Simulation summary

* BaYLiSe3 (Cmcm): evGW0@r2SCAN computed minimum direct band gap 3.057 eV
* Sb$_2$O$_2$Te (I4/mmm, no. 139): DFT (LDA) (remark: doubtful: it includes the strain energy of another functional's geometry) E$_f$ -0.99 eV/atom
* NaLi$_3$PtO$_4$ (P1, no. 1), Cm chemical order, 54% hetero-pairs: r2SCAN+rVV10 density of states N(E) averaged over approximately E$_F$ ± 0.4 eV 0.596 states/eV per atom, energy relative to the Cm ordering with 58% unlike pairs 47.33 meV/atom
* Cs2Ag2ZrSe4 (C222), C222 order with 50% unlike pairs: PET-MAD-S 1.6+D3(BJ) (machine-learned potential) atomic volume 30.3 Å³/atom
* RuCo2NiAl2 (P3m1): DFT-PBEsol atomic volume 11.7 Å³/atom
* Mn$_2$IrCo$_2$PdAl$_2$ (Imma, no. 74): DFT (r2SCAN) density of states N(E) averaged over approximately E$_F$ ± 0.4 eV 0.382 states/eV per atom, spin polarization P close to the Fermi level 24.42 %, maximum atom-resolved spin moment 3.531 Bohr magnetons
* Ga4AlInN6 (Cmmm), -0.8% uniaxial strain along [001]: DFT (r2SCAN) atomic volume 9.8 Å³/atom
* Pb2HfNbO6 (P4/mmm): MACE-MPA-0 (machine-learned potential) atomic volume 14.1 Å³/atom
* Li3AsO4 (P-43n), +3% biaxial strain in the (001) plane: hybrid DFT (HSE06) computed VBM–CBM gap 5.86 eV
* Hf$_6$RuRh (I4/mmm, no. 139): DFT (r2SCAN) mass per unit volume 13.57 g cm⁻³, mean nearest-neighbour (NN) spacing 2.879 Å, a-axis lattice constant 4.589 Å, length of lattice vector c 14.81 Å, Hf-site bond distance averaged over the first neighbor shell 3.122 Å
* NdAuIn$_3$ (I4mm, no. 107): DFT-PBEsol atomic volume 24.6 Å³/atom
* InGa$_2$TiP$_4$ (P$\bar{4}$2m, no. 111): PET-OMat-S (machine-learned potential) E$_f$ -0.33 eV/atom
* Sb2S7 (P-1), -3% biaxial strain in the (001) plane: r2SCAN+D3(BJ) computed minimum direct band gap 1.257 eV
* Sn$_3$Zn$_3$Se$_5$Te (P4mm, no. 99): BLYP density of states N(E) averaged over approximately E$_F$ ± 0.4 eV 0.197 states/eV per atom
* Na$_3$Ag$_3$As$_2$ (R$\bar{3}$m, no. 166), +2.4% uniaxial strain parallel to [1$\bar{1}$00]: hybrid DFT (HSE06) computed VBM–CBM gap 0.86 eV
* PdF2-type NiF$_2$ (Pa$\bar{3}$, no. 205), UUDD spin arrangement: OFR2 maximum atom-resolved spin moment 1.679 Bohr magnetons, magnetic energy difference E − E(FM start) -32.90 meV per Ni atom [experiment: NiF2 (rutile, P42/mnm): ordered moment = 2 μB (for Ni)]
* TlIBr$_6$ (R$\bar{3}$m, no. 166): DFT-PBEsol computed minimum direct band gap 1.165 eV
* ScHf$_2$As (Cmcm, no. 63): DFT (LDA) (remark: doubtful: it includes the strain energy of another functional's geometry) E$_f$ -0.67 eV/atom
* Sr$_2$Cu$_6$Sn (C2/m, no. 12): DFT (r2SCAN) density of states N(E) averaged over approximately E$_F$ ± 0.2 eV 0.391 states/eV per atom
* Si2SSe3 (C2/m), C2/m order with 0% unlike pairs: rVV10 relative energy vs. Cm ordering -0.407 meV/atom
* Cs$_2$CdSbH (P2$_1$/m, no. 11): PET-OMat-S (machine-learned potential) lowest optical-branch frequency at the BZ center (negative for an imaginary mode) 26.44 1/cm
* Hf$_3$ZrS$_2$Se$_6$ (P3m1, no. 156): r2SCAN0 computed minimum direct band gap 2.663 eV
* TiTaNiGa$_5$ (P4/mmm, no. 123): DFT (r2SCAN) bulk modulus K 135 GPa
* Pb3O4 (P42/mbc), +1% biaxial strain in the (100) plane: DFT (r2SCAN) strain-induced change in total energy 0.471 meV/atom, average in-plane normal stress (+ tensile, − compressive) 0.444 GPa
* Ir$_4$Zn$_3$Si (I4/mmm, no. 139): r2SCAN+SOC E$_f$ -0.37 eV/atom
* Hf$_2$O (P$\bar{3}$m1, no. 164): WC density of states N(E) averaged over approximately E$_F$ ± 0.2 eV 0.245 states/eV per atom, mean Fermi speed 6.438 10⁵ m/s
* MgCdS$_2$ (P$\bar{4}$m2, no. 115): DD-r2SCANH computed VBM–CBM gap 3.66 eV
* In$_{12}$C$_2$P$_3$N (P1, no. 1), -1.2% (001) biaxial strain: HSE03 computed VBM–CBM gap 0.00 eV
* NaBi$_2$S$_3$F (P2$_1$/m, no. 11): hybrid DFT (HSE06) computed minimum direct band gap 2.511 eV, median photon energy hν for optical transitions 4.688 eV
* Mn$_2$Fe$_5$Pd (P4mm, no. 99): MACE-MPA-0 (machine-learned potential) bulk modulus K 121 GPa
* Ga3B3As4Sb2 (P3m1): DFT (r2SCAN) atomic volume 19.7 Å³/atom
* SrHg2InBi (C2/m): BEEF-vdW E$_f$ -0.24 eV/atom